RPBE ΔSCF on r2SCAN+rVV10 geometries predicts that a surface Ru atom (bonded to 9 Ru, and to Se of the adsorbate; level with the adsorbate-free surface's top heavy atom) beside intact adsorbed H2Se on bare Ru(0001) (coverage 0.99 per nm²) (remark: its lab check passed, but had no case like this; at best metastable, as a reacted form is lower) has a Ru 3d5/2 core-level binding energy relative to EF (calibrated against one experimental peak) of 279.73 eV and a ΔBE(Ru 3d5/2) vs. the substrate peak of -0.27 eV.
r2SCAN+rVV10 gives Ru_5 on single-layer WSe₂ (lowest-lying isomer found, unreacted with the support) (remark: this method missed its lab check; rests on an intact structure that is metastable against reacting with the surface) a binding energy relative to separate adsorbed clusters of 3 and 2 atoms (positive if bound) of 4.02 eV.
HISS predicts that O interstitial in amorphous In-Ga-O (In:Ga = 2:1) (site geometry at q = 0: peroxide, O(1)–In 2.12, 2.19 Å, O(2)–In 2.22, 2.25, 2.35 Å) (remark: a learned potential made the glass; not checked against measurements, and a related check on crystals missed; one site in one model) has an Ec − ε(0/2-) of 1.18 eV and an ε(0/2-) − Ev of 2.32 eV.
PBE0-D3(BJ) on r2SCAN+rVV10 geometries predicts that the reaction Si-H + NH3 → Si-NH2 + H2 of one molecule with one Si-H bond in hydrogenated amorphous silicon carbide (SiC:H) with 42% H (modelled as Si40C44H60) (at one 1.48 Å bond picked as typical, with the attacked Si bonded to 1 H, 1 C and 2 Si, and the leaving H to 1 Si) (remark: the glass is a bond-switching model) has a computed electronic gap of the cell at k = 0 before the gas molecule enters of 4.57 eV, a computed Γ-point band gap of the supercell in the pre-reaction complex of 4.59 eV and a computed cell bandgap at the Γ point after the reaction of 4.41 eV.
DFT-r2SCAN predicts that a Zn atom (bonded to 4 O; 3.82 Å from the defect) at interstitial H (charge -1; as a hydroxyl; nearest metals Zn at 2.6 Å, Zn at 2.7 Å, In at 2.7 Å, In at 2.9 Å and Zn at 3.4 Å) in amorphous-phase InGaZnO₄ (remark: not checked against measurements; a learned potential made the glass; it may ionize in a larger cell; metals trap two of the electrons, and in HSE06 such forms are almost never as stable as charge +1; without the cell's charged background, about 0.2 eV higher per unit of positive charge; with the core hole its sign may differ) has an initial-state Zn 1s core-level shift (CLS) from the mean Zn binding energy in the defect-free film of 0.15 eV and an initial-state zinc 1s core-electron binding energy minus that of the same atom without the defect of -0.16 eV.
r2SCAN+rVV10 on rescaled rev-vdW-DF2 geometries gives a single carbon atom substituted into the molybdenum lattice 5.2 Å beneath the (111) face (C displaced from the lattice site after relaxation) (remark: the same calculation in rev-vdW-DF2 missed its lab check on pure metals) a formation energy of substitutional C at the Mo site with respect to CH₄(g) − 2 H₂(g) and Mo(s) of 4.30 eV.
HSE06-D3(BJ)//r2SCAN+rVV10 predicts that the reaction N-H* + Hf(NEtMe)4 → N-Hf(NEtMe)3* + HNEtMe (Hf(NEtMe)4 = tetrakis(ethylmethylamido)hafnium) at a full inhibitor layer of butanal (bound by butanal → C4H8O*; 0.9 per nm²) on amorphous Si₃N₄ surface with 4.3 NH₂ nm⁻² and 4.3 NH nm⁻² (1.16 nm² supercell) (remark: not checked against measurements; its edge-sharing tetrahedra may be unusually reactive; one patch of a glass that a learned potential made; the slab has a lower form) has a transition-state energy referenced to the reactants at infinite separation of -0.78 eV, an increase in TS energy caused by the inhibitor, relative to the uninhibited surface, each at its best site of 0.12 eV, a reaction energy with the products still adsorbed, referenced to the separated reactants of -1.41 eV and an energy of the separated products relative to the separated reactants of -1.02 eV.
ωB97X-D3(BJ) predicts that gaseous BBr2I (name: dibromoiodoborane) has a vibrational wavenumber in the harmonic approximation (mode 1 out of 6, lowest first) of 128 cm⁻¹, a vibrational wavenumber in the harmonic approximation (mode 2 out of 6, lowest first) of 140 cm⁻¹, a vibrational wavenumber in the harmonic approximation (mode 3 out of 6, lowest first) of 260 cm⁻¹, a vibrational wavenumber in the harmonic approximation (mode 4 out of 6, lowest first) of 366 cm⁻¹, a vibrational wavenumber in the harmonic approximation (mode 5 out of 6, lowest first) of 808 cm⁻¹ and a vibrational wavenumber in the harmonic approximation (mode 6 out of 6, lowest first) of 855 cm⁻¹.
rev-vdW-DF2 gives an antiparallel-stacked HfS₂ bilayer in the AbC AcB configuration (biaxially strained by -4%, stacking written from the bottom layer up, anion sites capitalized) (remark: not checked against measurements) a potential step ΔV (upper minus lower vacuum) of 84.4 mV, an in-plane rigid-layer mode frequency of 13.3 cm⁻¹, an interlayer breathing mode of rigid layers of 32.1 cm⁻¹ and an avg. ESP at upper-layer atoms minus avg. ESP at lower-layer atoms of 71.9 mV.
harmonic transition-state theory on optB88-vdW//rev-vdW-DF2 gives SiH₃Br(a) → SiH₃(a) + Br(a) on the Si-terminated (110) face of Mo₅Si₃ (remark: the same calculation in rev-vdW-DF2 missed its lab check on barriers; the barrier may be too low, as DFT didn't follow the whole path; it probably has a faster way to split) a log10 of the forward rate constant in s⁻¹ at 200 °C of 7.1, a log10 of the forward rate constant in s⁻¹ at 300 °C of 8.1, a log10 of the forward rate constant in s⁻¹ at 400 °C of 8.8, a log10 of the reverse rate constant in s⁻¹ at 300 °C, per site at unit coverages of -1.3 and a log10 γ at 300 °C, γ = reaction probability per gas-surface collision of 0.0.
r2SCAN+rVV10 with PBEsol's Born charges and ε∞ gives an anatase TiO₂ supercell of 8 formula units containing 2 N substituted for O and 1 O vacancy (most stable configuration found, cell and ions fully relaxed, C2/m symmetry, ideal anatase axes (a ≤ b), single-domain response at fixed strain, T = 0 K) (remark: this method missed its lab check) an average static permittivity ⟨εs⟩ of 38.9, a total (electronic + ionic) dielectric constant along a of 33.0, a zero-frequency dielectric constant for E ∥ b of 61.2 and a static k value in the c direction of 22.6.
DFT-HSE06 gives Bi_{Hf} in hafnium silicate (I4₁/amd, tetragonal) (lowest-energy structure taken separately for each charge) (remark: not checked against measurements) a lowest of the three principal elastic dipole components, charge +1, Fermi level pinned to the VBM (positive = lattice dilation) of 1.6 eV, an intermediate principal value of the elastic dipole tensor (positive = expansive) for charge state +1, Fermi level at the VBM of 1.6 eV and a most positive principal value of the elastic dipole tensor for charge state +1, Fermi level pinned at the VBM (positive for an expansive defect) of 4.4 eV.
DFT-r2SCAN gives the Σ33 (118)[1-10] symmetric tilt grain boundary in fcc Al a minimum Al-Al distance of 2.53 Å.
ωB97M-V/SMD//B3LYP-D4 gives the aqueous cleavage of the Si-H bond of Si(OSiH3)(SiH3)2-H (a cluster model of silicon's native oxide) by water (associative route in pure H₂O, 3 explicit waters in addition to the reactants) (remark: this method missed its lab check) a relative electronic energy of the pre-reactive complex (separated reactants set to zero) of -21.5 kJ mol⁻¹, an electronic energy change from the isolated reactants to the first TS (silicon–oxygen bond formation and 2 hydrogen transfers) of 39.9 kJ mol⁻¹, an electronic energy ΔE of the addition intermediate referenced to the free reactants of 38.2 kJ mol⁻¹, an electronic energy change from the separated reactants to the second transition state, in which the Si–H bond is cleaved and H is transferred of 54.4 kJ mol⁻¹ and a relative electronic energy of the product complex (separated reactants set to zero) of -82.0 kJ mol⁻¹.
DD-PBE0 predicts that interstitial H in amorphous In-Ga-Zn oxide (In:Ga:Zn = 2:1:1) (171-atom sample no. 5, Fermi level at the conduction band minimum, against ½H2) (remark: a learned potential made the glass; the activation energy is too high, to judge by measurements) has a ΔEf(min) + ΔEm(long-range) for charge state +1 of 0.59 eV.
vdW-DF2 predicts that NH₂ on the (0001) surface of θ-TaN with a full NH layer in the positions of the next N (coverage 1.12 per nm², reacted: NH3 (with H from the surface, unbound)) (remark: not checked against measurements; an idealized termination; other products may be lower) has a reactive chemisorption energy, gas-phase reference (negative = exothermic) of -1.82 eV.
ωB97M-V//ωB97X-D3(BJ) gives gaseous Nb(SH)4 (name: tetrakis(sulfanyl)niobium) an energy of the optimised cation relative to the vertically ionised molecule of -0.46 eV.
rev-vdW-DF2//r2SCAN+rVV10 predicts that the etch step (*O)2SiF2 + HF(g) → (*O)SiF3 + *OH (HF breaking the Si-O back bond, with a neighbouring group of the surface as the proton's relay) on hydroxylated low-quartz SiO₂(0001) with 9.7 geminal Si-OH per nm² (1.44 nm² surface cell) (remark: r2SCAN+rVV10 missed its lab check on barriers; a higher saddle may lie on the way; the saddle covers only a later part of the step; the saddle covers only part of the step) has a transition-state energy relative to the final state, ETS − EFS of 0.46 eV.
binary-encounter-Bethe (BEB) theory on Hartree-Fock orbitals with an ωB97M-V threshold gives gaseous Fe(OH)2 (name: dihydroxoiron) (remark: not checked against measurements; Hartree-Fock's electronic state may differ from DFT's) a total electron-impact ionization cross section at the peak of 7.03 Å² and a peak position of the electron-impact ionization cross section of 98 eV.
ωB97M(2)//PBE0-D3(BJ) gives the gas-phase reaction Hf(nPr)(NMe2)3 → Hf(NMe2)3 + nPr (remark: not checked against measurements) a bond strength as the dissociation enthalpy at T = 298 K of 321.1 kJ mol⁻¹.
CCSD(T)//ωB97X-D3(BJ) gives gas-phase negative ion formation via e⁻ + Zr(O)H → ZrO + H⁻ (remark: not checked against measurements; some of this molecule's thresholds have a large triples correction; a ground state's spin is unsure) a thermodynamic threshold (T = 0 K) of 1.97 eV.
r2SCAN+rVV10 predicts that a ferroelectric o-phase (Pca21) ZrO₂ (001) layer between two grounded Hf-terminated HfN (111) contacts (8-cation-layer film, NaCl-type HfN coherently strained to it, single domain, atomically abrupt interfaces, cubic fluorite as the polarization reference) (remark: this method missed its lab check; a band edge is near the Fermi level in r2SCAN+rVV10, so carriers may spill into the film; includes any change in the interface's bonding) has an electron barrier change ΔΦn upon polarization switching (away from the electrode minus toward it) of 0.73 eV, a change in electron barrier height on polarisation reversal (away from the electrode minus towards it, rescaled to a thick film) of 0.96 eV and an effective screening length of the electrodes of 0.078 Å.
DFT-HSE06 gives the N_{As}-v_{Ga} associate in zincblende gallium arsenide (charge -1, spin 1, about Cs symmetry, nucleus: As with 4 Ga at 2.45 to 2.49 Å, 4.09 Å from the atom with the most spin, mean of 2 alike) (remark: the isotropic part lacks core polarization; in a test radical the isotropic part was over 25% off the all-electron value) a smallest-magnitude principal value of the ⁷⁵As hyperfine tensor of 7.37 MHz, a ⁷⁵As A-tensor principal value (second largest in magnitude) of 7.97 MHz and a largest-magnitude principal value of the ⁷⁵As hyperfine tensor of 31.3 MHz.
r2SCAN ΔSCF on r2SCAN+rVV10 geometries predicts that a surface Co atom (bonded to 7 Si, and to C of the adsorbate; 0.4 Å below the adsorbate-free surface's top heavy atom) beside reacted acetic acid (split into C2H3O (on Co and Si) and OH (on Si)) on bare CoSi2(111), ending in a Si-Co-Si trilayer (coverage 0.91 per nm²) (remark: its lab check passed, but had no case like this; other products may be lower) has a ΔBE(Co 2p3/2) vs. the substrate peak of 0.40 eV, a Co 2p3/2 initial-state shift vs. the substrate line of 0.45 eV and a relaxation contribution to the Co 2p3/2 chemical shift with respect to the substrate peak of -0.05 eV.